Formula  Space group  System  experimental value  Functional  Remark  Result
Al4ZrGeO10  No. 38  -  -  PBEsol  -  hole conductivity effective mass (directional harmonic mean) 1.280 m_0
Hg2SeTe  No. 156  -  -  r2SCAN  -  volumetric mass density 7.727 g/cm³; mean NN distance 2.733 Å; unit-cell parameter a 4.516 Å; lattice parameter c 29.58 Å; mean distance between the mercury site and the 4 closest atoms 2.770 Å
As2Ga2S3Te3  R3m  +0.5% biaxial strain in the (0001) plane  -  rev-vdW-DF2  -  strain energy 0.375 meV atom⁻¹; average in-plane stress (tensile positive) 0.511 GPa
CsYCdCl6  No. 149  -  -  evGW0@r2SCAN  -  computed direct band gap 7.486 eV
Rb4Te3Se  Pm  -1.5% biaxial strain in the (001) plane  -  GLLB-SC  -  conduction-band effective mass 1.02 m_0
MgTi2O4  No. 63  -3% biaxial strain in the (001) plane  unstrained MgTi2O4 (spinel, Fd-3m): density = 4.05 g/cm³ (pycnometry)  r2SCAN  -  unit-cell parameter a 2.792 Å; cell length b 9.294 Å; lattice parameter c 10.13 Å; volumetric mass density 4.648 g/cm³; mean NN distance 2.004 Å; shortest bond length from Mg to its first coordination sphere 2.032 Å
CaCdCu4O6  Pmm2  -0.5% biaxial strain in the (001) plane  -  vdW-DF3-opt1  -  computed Eg 0.00 eV
HgZn4S3Se2  No. 44  +1.2% biaxial strain in the (100) plane  -  r2SCAN  -  computed Eg 1.29 eV
Ta4ZnSnC2  No. 187  -  -  PET-OMAD-S (machine-learned potential)  -  minimum optical phonon frequency ω_min at the Γ point (imaginary modes negative) 46.79 cm^-1
dimorphite (tetraarsenic trisulfide)  No. 62  +1% biaxial strain in the (001) plane  -  SCAN  -  hole conductivity effective mass (directional harmonic mean) 1.816 m_0
CaHfPb2O6  No. 216  -  -  BEEF-vdW  -  conduction-band effective mass 0.38 m_0
WPt2Cd  No. 123  -  -  PET-OMat-S (machine-learned potential)  -  bulk modulus B 176 GPa
ScBr2I  No. 12  -2.4% biaxial strain in the (001) plane  -  HSE06+D3  -  computed direct band gap 3.740 eV; hole conductivity effective mass (directional harmonic mean) 0.761 m_0; strain energy 6.094 meV atom⁻¹; average in-plane stress (tensile positive) -1.165 GPa
Au4AgCuAl2  No. 166  +6.75% shear strain between [11-20] and [1-100]  -  SCAN+rVV10  -  DOS within ~0.2 eV of EF 0.250 states/eV per atom
TaNbP2  No. 7  -  -  WC  doubtful: it includes the strain energy of another functional's geometry  ΔHf -1.06 eV/atom
PdNi3S4  No. 215  -  -  optB88-vdW+SOC  -  DOS within ~0.2 eV of EF 0.908 states/eV per atom
WMn2Al  No. 123  -  -  PBEsol  doubtful  degree of spin polarisation around EF -52.68 %; magnetocrystalline anisotropy per atom (positive favours an easy axis over an easy plane) -0.058 meV atom⁻¹; MAE per unit volume (positive for easy-axis anisotropy) -0.741 MJ/m³
barium selenide (BaSe)  No. 194  -  -  PBEsol  -  hole conductivity effective mass (directional harmonic mean) 0.458 m_0
CoAgCu3  No. 160  -3% biaxial strain in the (0001) plane  -  MACE-MPA-0 (machine-learned potential)  -  atomic volume 12.6 A^3/atom
Cu2CdIn2Se5  No. 8  +1.6% biaxial strain in the (001) plane  -  PBEsol  -  strain energy 2.525 meV atom⁻¹; average in-plane stress (tensile positive) 1.003 GPa
Fe6AlGaSi4  No. 191  -  -  rVV10  -  net magnetization 0.68 μ_B/atom
Zr2VCo2Cu  No. 1  -  -  r2SCAN  -  ΔHf -0.14 eV/atom
RhGeS  P21/c  on the lattice of RhSnS  -  HSE06  -  computed Eg 0.23 eV
barium titanium selenide (BaTiSe3)  No. 221  -  -  MACE-MPA-0 (machine-learned potential)  without LO-TO splitting  ω_max(Γ) 130 cm^-1